First-principles data

With PBEsol, we obtain for sulfur-site antimony (SbS) (site 4 of 5) in 15R-zinc sulphide (R3m, #160) (with 20% antimony) a lattice constant a of 3.804 Å, a lattice constant c of 49.12 Å, a mean distance from the doped site to its 4 nearest neighbours of 2.609 Å and a change in volume per atom of 6.637 %.
With r2SCAN, we obtain for RuPtNi2Al2 (P4mm, #99) a density of states within about 0.2 eV of the Fermi level of 0.836 states/eV per atom.